DFT results

When the reaction MoO* → Mo* + O* on Mo(110) precovered with 7.1 C per nm² (1.12 nm² cell) is calculated with r2SCAN+rVV10//rev-vdW-DF2 (remark: the same calculation in rev-vdW-DF2 missed its lab check on clean surfaces' barriers; the layer has a lower arrangement that the search missed; the surface itself rearranges; the layer rearranges into a higher form than its reference, and a lower one may exist; the search may have missed a lower arrangement of the layer; may include a further rebuilding of the surface; only an estimate, as no saddle converged), the change in transition-state energy from the clean surface, with both energies relative to the gas is -1.10 eV. When a single gas-phase pair of neutral Al and Zn atoms (lowest electronic state found, relative to the separate atoms) is calculated with scalar-relativistic PBE0 (remark: not checked against measurements), the interaction energy at a separation of 0.5 Å is 768.0 eV, the interaction energy at a separation of 0.6 Å is 448.9 eV, the interaction energy at a separation of 0.7 Å is 269.5 eV, the interaction energy at a separation of 0.8 Å is 158.5 eV, the interaction energy at a separation of 0.9 Å is 95.49 eV and the interaction energy at a separation of 1 Å is 59.86 eV. When the complexation reaction [HfCl3(H2O)5]⁺ + Cl⁻ → [HfCl4(H2O)2] + 3 H2O in water is calculated with r2SCAN-D4/SMD//B3LYP-D4 with no outer waters (remark: the same calculation in ωB97M-V/SMD missed its lab check; the method's mean absolute error on like measurements is 8.8 log units), the log₁₀ K_bind (25 °C) is 12.7. When In_Bi in free-standing monolayer BiOCl is calculated with HSE06 hybrid DFT (remark: not checked against measurements), the charge-neutral formation energy, solid In and solid Bi references is -0.26 eV. When gaseous Mn(OAc) (name: (acetato)manganese) is calculated with PBE0-D3(BJ)//ωB97X-D3(BJ) (remark: not checked against measurements), the ionisation energy (vertical) is 7.30 eV, the adiabatic IP is 7.05 eV, the VEA is 0.55 eV, the EA_ad is 0.64 eV and the vertical detachment energy of the anion is 1.02 eV. We ran DFT-LDA on Al0.83Sc0.17N (wurtzite), In content 2.08% of cation sites (stress-free, one quasi-random Al39Sc8InN48 cell) (remark: the same calculation in r2SCAN+rVV10 missed its lab check) and found that its squared thickness-mode coupling factor k_t² is 13.4 %. We ran rev-vdW-DF2 on r2SCAN+rVV10 geometries on the reaction Si-N + HBr → Si-Br + H-N of one molecule with one Si-N bond in amorphous silicon nitride with 20 at.% incorporated H (SiN:H, simulated as Si44N62H26) (mean over 2 typical bonds) (remark: the same calculation in r2SCAN+rVV10 missed its lab check on reaction energies; the glass is a bond-switching model; many such bonds gave no path; at some sites it includes a lasting rearrangement of the glass) and found that its energy of the product minus that of the free molecule plus the empty glass is 0.13 eV. When an In atom (bonded to 5 O; 2.66 Å from the defect) at interstitial H (charge +1; as a hydroxyl; nearest metals Zn at 2.4 Å, Zn at 2.5 Å, Ga at 2.6 Å, Zn at 2.7 Å and In at 2.7 Å) in amorphous In-Ga-Zn oxide (In:Ga:Zn = 1:3:2) is calculated with r2SCAN meta-GGA (remark: such values missed their lab check, which had only other elements; a learned potential made the glass), the ¹¹⁵In C_Q is -271 MHz and the electric-field-gradient (EFG) asymmetry η is 0.77. When a Zn atom (bonded to 3 O; 2.82 Å from the defect) at interstitial H (charge -1; as a hydroxyl; nearest metals In at 2.6 Å, In at 2.7 Å, Zn at 2.8 Å, Ga at 2.8 Å and Zn at 3.2 Å) in amorphous In-Ga-Zn-O (In:Ga:Zn = 2:1:1) is calculated with r2SCAN meta-GGA (remark: such values missed their lab check; a learned potential made the glass; it may ionize in a larger cell; metals trap two of the electrons, and in HSE06 such forms are almost never as stable as charge +1), the C_Q(⁶⁷Zn) is 47.9 MHz and the electric-field-gradient (EFG) asymmetry η is 0.40. When a La_Si center in β-silicon nitride (space group P63/m, #176) (charge -1, La relaxed off the site, like an interstitial beside a vacancy, no free-carrier scattering, 1e20 defects/cm³, averaged over directions) is calculated with PBEsol (partly with r2SCAN force constants) + T-matrix and Boltzmann transport (remark: the same calculation in r2SCAN missed its lab check on dopants that give free carriers; the defect's scattering is probably a little low; this method makes the pure crystal's conductivity far too high; a defect's relative effect may be much too large), the relative decrease in lattice thermal conductivity κL at 300 K is 71 %. When the gas-phase silylation Al(CH3)2Cl + SiH2Cl2 → Al(SiHCl2)(CH3)2 + HCl is calculated with PBE0-D3(BJ)//ωB97X-D3(BJ) (remark: not checked against measurements; the saddle lies below the separated products), the enthalpy barrier at 298 K with respect to the free reactants on the singlet potential energy surface is 138.1 kJ mol⁻¹. We ran rev-vdW-DF2 on the elementary step cyclo[C(CH2CH3)CH2CH2CH2CH2]* → cyclo[C(CH2CH3)CH2CH2CH2CH]* + H* on the Al/Co-terminated CoAl(110) surface (remark: not checked against measurements) and found that its energy change of the surface reaction, each species adsorbed on its own is -0.97 eV.